First-principles data

## H interstitial in amorphous In-Zn-O (In:Zn = 1:1), independent structural model 3 with 162 atoms
HSE06 + transition-state theory with r2SCAN prefactors results
remark: a learned potential made the glass; the activation energy is too high, to judge by measurements
log10 of the defect diffusion coefficient in cm²/s for charge state +1 at 100 °C: -15.7